DFT results

We ran r²SCAN on PdSi2 in C2/m and found that its mean distance from the Pd site to its 9 nearest neighbours is 2.586 Å. When Ni3PdSn3 in Cm is calculated with r²SCAN, the mean distance from the Pd site to its 9 nearest neighbours is 2.751 Å.